crystal  method  valence offset (film less substrate) [eV]  conduction offset (film less substrate) [eV]
tetragonal ZnGeAs2(100) grown on cubic SrN2O6(100), coincidence cell 2  r2SCAN+rVV10 with HSE06 band edges  4.79  0.0255
F-43m ZnTe(100) on C2/m Ga2O3(100)  r2SCAN+rVV10 with HSE06 band edges  3.63  1.49